{"formula": "zinc-blende ZnS", "sg": "F-43m", "xc": "DD-RSH-CAM with spin-orbit coupling", "calculated E_g^dir − E_g (DD-RSH-CAM) [eV]": 0.00}
{"formula": "Ga20In16N36:Sr (10 nm thick)", "xc": "HSE06 multiphonon and radiative capture coefficients in Shockley-Read-Hall statistics", "log₁₀ τ_SRH [s]": -7.54}
{"formula": "lanthanum europium antimonide (LaEuSb)", "sg": "#139", "xc": "r²SCAN+rVV10", "calculated density [g/cm³]": 7.08, "signed distance to the hull of all other phases (positive above) [meV atom⁻¹]": 10, "cohesion energy [eV/atom]": 4.23, "D(E_F) [per eV per atom]": 0.65}
{"formula": "calcium magnesium silicide (Ca3Mg4Si4)", "sg": "#139", "xc": "r2SCAN", "atomic volume [Å^3/atom]": 22.4}
{"formula": "scandium oxyfluoride", "sg": "#43", "xc": "r2SCAN", "shear elastic modulus [GPa]": 77, "Young's modulus (Y) [GPa]": 198}
{"formula": "B2 HfIr", "sg": "Pm-3m", "case": "(211) surface", "xc": "PBE", "surface formation energy [J/m²]": 1.51}
{"formula": "magnesium copper antimonide (Mg5Cu3Sb5)", "sg": "#119", "xc": "r2SCAN", "formation enthalpy [eV/atom]": -0.33}
{"formula": "barium yttrium gold germanide (BaY2Au3Ge3)", "sg": "#164", "xc": "PBE", "calculated density [g/cm³]": 8.76, "cohesion energy [eV/atom]": 4.19, "D(E_F) [per eV per atom]": 0.45}
{"formula": "sodium lanthanum sulfide", "sg": "#5", "xc": "r2SCAN", "formation enthalpy [eV/atom]": -2.13}
{"formula": "cadmium bromide (Cd3Br2)", "sg": "#164", "xc": "a fit to the RPA's screening (on r²SCAN's bands)", "screening wave vector [Å⁻¹]": 1.14}
{"formula": "(101) anti-ThCr2Si2-type BiLa2O2 surface", "xc": "r2SCAN", "surface formation energy [J/m²]": 0.76}
{"formula": "Rb6B16N16Te3", "sg": "#149", "xc": "HSE06", "calculated minimum vertical gap between the valence and conduction bands [eV]": 2.40}
{"formula": "EuF3", "sg": "P63/mmc", "xc": "r2SCAN", "formation enthalpy [eV/atom]": -3.97, "experiment": "EuF3 (Pnma): formation enthalpy = -1584 kJ/mol"}
{"formula": "Heusler InAg2Sc", "xc": "PBE", "calculated band-gap energy [eV]": 0.00}
{"formula": "(201) potassium bifluoride surface", "sg": "#205", "xc": "r²SCAN+rVV10", "remark": "perhaps lowered by a distortion", "surface formation energy [J/m²]": 0.24}
{"formula": "Si(111) surface functionalized with an equimolar H/OH/SH monolayer at a strain of +2.8%", "xc": "PBEsol", "grafting reaction energy [eV per site]": -0.331}
{"formula": "Ba2Pt intermetallic", "sg": "#164", "case": "(0001) slab", "xc": "PBE", "workfunction [eV]": 2.40}
{"formula": "Ca2P2S6", "sg": "#14", "xc": "r2SCAN", "calculated band-gap energy [eV]": 3.52}
{"formula": "ThNH", "sg": "#216", "xc": "r²SCAN+rVV10", "atomic volume [Å^3/atom]": 14.5}
{"formula": "SmRu2Be2 intermetallic", "sg": "#139", "xc": "r2SCAN", "atomic volume [Å^3/atom]": 15.2}
{"formula": "(111) Cu3Au-type PbPt3 surface", "xc": "r²SCAN+rVV10", "workfunction [eV]": 4.85}
{"formula": "calcium actinium silicide (CaAcSi)", "sg": "#194", "case": "(0001) slab", "xc": "r2SCAN", "surface formation energy [J/m²]": 0.61}
{"formula": "Re3Ga2 intermetallic", "sg": "#164", "xc": "r2SCAN", "net magnetic moment μ [μB/atom]": 0.00}
{"formula": "HgSeSO7", "sg": "#14", "xc": "HSE06+D3", "atomic volume [Å^3/atom]": 14.2}
{"formula": "LaKSbH", "sg": "#129", "xc": "HSE06", "calculated band-gap energy [eV]": 0.00}
{"formula": "AcNiGe3", "sg": "I4mm", "xc": "LDA", "net magnetic moment μ [μB/atom]": 0.00}
{"formula": "MgPt2In intermetallic", "sg": "#225", "xc": "r2SCAN", "calculated density [g/cm³]": 13.19, "signed distance to the hull of all other phases (positive above) [meV atom⁻¹]": 49, "cohesion energy [eV/atom]": 4.59, "D(E_F) [per eV per atom]": 0.36}
{"formula": "platinum indium phosphide (Pt5InP)", "sg": "#123", "case": "(001) slab", "xc": "RPBE", "E_ads(C) from RPBE [eV]": 1.91, "DFT-RPBE CH3 adsorption energy [eV]": 0.15, "C adsorption energy minus CH3 adsorption energy (RPBE) [eV]": 1.76}
{"formula": "solid solution of 40 mol% SnS in SnSe, Na-doped at a level of 10^20.3 cm⁻³, after growth at 600 °C with anion share 0.9", "xc": "VASP (PBEsol with hybrid band edges)", "remark": "in holes, at the solubility limit", "log10 of the maximum achievable doping in cm⁻³": 20.29}
{"formula": "K2PbCl6", "sg": "Fm-3m", "case": "(111) surface", "xc": "band alignment in G0W0 (on r²SCAN's bands)", "IP (G0W0) [eV]": 8.92, "EA (G0W0, most stable surface) [eV]": 5.53}
{"formula": "Pt2ZnAl intermetallic", "sg": "#225", "xc": "r2SCAN", "net magnetic moment μ [μB/atom]": 0.00}
{"formula": "Zn3Te2Br2", "sg": "#8", "xc": "r²SCAN+rVV10", "formation enthalpy [eV/atom]": -0.68}